First-principles data

a mean-field microkinetic model on r2SCAN+rVV10//rev-vdW-DF2 (worse than guessing on published processes) predicts that thermal AB-cycle ALD of NbSi2 (A = NbF5, B = Si3H8) on Si-terminated NbSi2(10-12) (doses: 10 Pa for 2 s then 100 Pa for 10 s, with 5 s purges) (remark: this model missed its lab check; saturation is unsure, as dense layers rebuild the surface; self-limited growth, off the film's composition) has a net Nb atom uptake per ALD cycle at 100 °C of 5.0 atoms/nm² and a net Si atom uptake per ALD cycle at 100 °C of 5.0 atoms/nm².